Calculated properties

Compound, Symmetry, Theory, B0 (AFQMC) [GPa], AFQMC equilibrium volume [Å³ per atom], Relative AFQMC correction to the equilibrium volume [%]
PtSe, No. 131, AFQMC on the volume (with the RPA's size correction), 111, 21.31, -1.6
LiCdAs, P4/nmm, AFQMC on the volume (with the RPA's size correction), 40.9, 20.59, -1.7
BaSrYNbO6, No. 216, AFQMC on the volume (with the RPA's size correction), 145.7, 14.72, -0.8
Cs3OBr, No. 221, AFQMC on the volume (with the RPA's size correction), 16.8, 37.47, -2.9